## B1 aluminum arsenide, (0 0 1) surface plane, 13.1 Å slab
SCAN results
remark: doubtful
DOS within ~0.2 eV of E_F: 0.365 states/eV per atom

## PtNi4Al5 in P4/mmm, (110) surface, 4.1 Å film
r²SCAN results
DOS within ~0.2 eV of E_F: 0.685 states/eV per atom